Within RPBE at r2SCAN's lattice, the phosphorus-phosphorus pair (P_N–P_N) in GaN (charge state 0, Cs symmetry) is found to have a ⟨d(P–Ga)⟩ over 4 Ga neighbors of the defect P of 2.198 Å.